Ba2Y3Si2O8F5 (Pba2), at 600 K; r2SCAN meta-GGA; lattice thermal conductivity within one 100 nm grain (a): 1.1 W/(m K); lattice thermal conductivity within one 100 nm grain (b): 1.1 W/(m K); lattice thermal conductivity within one 100 nm grain (c): 0.87 W/(m K)
CaZnSbF (P4/nmm), valence-band holes; HSE06 with spin–orbit coupling; Seebeck coefficient at 600 K (doping 1e+18 per cm³): 620 μV/K; Seebeck coefficient at 600 K (doping 1e+19 per cm³): 426 μV/K; Seebeck coefficient at 600 K (doping 1e+20 per cm³): 252 μV/K; Seebeck coefficient at 600 K (doping 1e+21 per cm³): 94 μV/K